Calculated properties

## InGaSSe (R3m), sheet, 2 layers
PBE0@PBE results
remark: doubtful
ionization potential: 6.65 eV

## cubic GaAl3P4 (#215)
MACE-MPA-0 (machine-learned potential) results
highest zone-centre vibration of the computed cell: 416.6 cm⁻¹
energy of mixing from GaP and AlP in the F-43m structure: 3.274 meV/atom